Computed values

[LDA] Na2OSb2Ti2 [I4/mmm], +1.2% (110) biaxial strain: mean density of states in a window of roughly ±0.2 eV centred on EF = 0.570 states/eV per atom, largest on-site spin moment = 0.000 μB
[GW (G0W0 from PBE)] ordered MgS0.5Se0.5 [P-4m2], ε_[001] = +1.6%, uniaxial: calculated minimum direct energy gap = 4.236 eV
[PBE+D3(BJ)] Bi2S3Sb2Se3 [R3m]: lattice parameter along the a axis = 4.015 Å, lattice parameter c = 55.60 Å, crystal density = 6.383 g/cm^3, ⟨dNN⟩ = 2.786 Å, shortest Sb–neighbor distance in the first coordination shell = 2.686 Å, maximum distance from Sb to its first-shell neighbors = 2.975 Å
[SevenNet-0 (machine-learned potential)] LaScAl2O6 [P4/mmm] (remark: without LO-TO splitting): maximum zone-center phonon frequency (no LO-TO splitting) = 905 cm-1
[GGA-PBEsol] Sn3SSe2 [P-3m1], at 1.5 GPa: lattice parameter along the a axis = 4.122 Å, lattice parameter c = 10.07 Å, crystal density = 6.121 g/cm^3, ⟨dNN⟩ = 2.898 Å, shortest Se–neighbor distance in the first coordination shell = 2.939 Å, maximum distance from Se to its first-shell neighbors = 2.942 Å
[GGA-PBE] Na3F2Cl [C2/c]: conduction-band effective mass = 0.50 mₑ
[EAM (force field)] NiPd [P4/nmm]: lowest optical phonon frequency at Γ (imaginary shown as negative) = 105.2 cm-1
[GGA-PBEsol] Cd5Sn [R32], +2% biaxial strain in the (0001) plane: calculated E_gap = 0.0 eV
[PET-OMat-S (machine-learned potential)] ordered Ga0.5Al0.5Bi [R3m], using the GaAlSb2 cell parameters: compression modulus = 61 GPa
[GGA-PBE] InSbSTe2, sheet (remark: doubtful: it includes the strain energy of another functional's geometry): enthalpy of formation = -0.2 eV atom⁻¹
[AM05] InLi2Sn [Fm-3m], external pressure of 8 GPa: mean atomic volume = 17 Å³ per atom
[GGA-PBEsol] CoFeNiPt [P2/m]: mean atomic volume = 12 Å³ per atom